r2SCAN+D4 gives TiH₂Se₃ [P2₁] a mass density of 3.54 g/cc, a formation energy ΔE_cp relative to the most competing phases of 51 meV per atom and a density of states at the Fermi level of 0.07 per eV per atom.
PBEsol predicts that Os₂CuAu₂Al₃ [P4/mmm] has a mass density of 13.54 g/cc and a density of states at the Fermi level of 0.42 per eV per atom.
r2SCAN predicts that CsLa(SO₄)₂ (cesium lanthanum sulfate) [P2₁/c] has a mass density of 4.07 g/cc, a formation energy ΔE_cp relative to the most competing phases of -45 meV per atom and an E_coh of 5.07 eV per atom. Experimentally, CsLa(SO4)2 (P21/c) has a density of 4.19 g/cm³ (monoclinic).
r2SCAN gives KNaPb₂O₃ [R32] a mass density of 6.14 g/cc and an E_coh of 3.69 eV per atom.
r2SCAN gives K₃LiCa₄(BO₃)₄ [R3] a mass density of 2.49 g/cc, a formation energy ΔE_cp relative to the most competing phases of 55 meV per atom and an E_coh of 5.71 eV per atom.
r2SCAN gives rocksalt lutetium monoselenide a mass density of 9.57 g/cc, a formation energy ΔE_cp relative to the most competing phases of 47 meV per atom, an E_coh of 5.19 eV per atom and a density of states at the Fermi level of 0.46 per eV per atom.
PBEsol gives SrBiI [I4/mmm] a mass density of 6.87 g/cc and a density of states at the Fermi level of 0.21 per eV per atom.
r2SCAN gives CoSCl₆ [R-3] a mass density of 2.96 g/cc, a formation energy ΔE_cp relative to the most competing phases of 187 meV per atom and an E_coh of 2.31 eV per atom.